Within r²SCAN+rVV10, the etch step (*O)(*Si)(*SiCl)SiCl + HCl(g) → (*O)(*SiCl)SiCl2 + *SiH (HCl breaking the Si-Si back bond; O inserted in one of its back bonds) on Cl-terminated Si(100)-(2×1) (one Cl per dimer atom) (1.18 nm² cell) (remark: its k-points omit Γ, so the gap may be too wide) is found to have a calculated E_gap (thin slab, incl. surface states, before reaction) of 1.71 eV, a calculated Eg of the thin slab at the TS, surface states included of 1.46 eV and a calculated electronic band gap of the product-adsorbed thin slab, with surface states included of 1.71 eV.